At the PBEsol on HSE06 geometries level, the Si_Ga–Li_Ga pair in alpha-GaN (charge 0, spin 1/2, about Cs symmetry, nucleus: Ga with 4 N at 1.93 to 1.96 Å, 1.94 Å from the atom with the most spin, mean of 2 alike) shows a ⁶⁹Ga quadrupole coupling constant of 13.4 MHz and a Voronoi spin population of the atom of -0.003 electrons. At the r2SCAN on HSE06 geometries level, Tc on the Ga site in beta-Ga2O3 (charge +1, spin 3/2, on the Ga site with 6 O at a mean 2.00 Å, about Cs symmetry, nucleus: Ga with 6 O at 1.91 to 2.13 Å, 3.14 Å from the atom with the most spin, mean of 2 alike) shows a ⁶⁹Ga quadrupole coupling constant of 11.2 MHz and a Voronoi spin population of the atom of 0.007 electrons.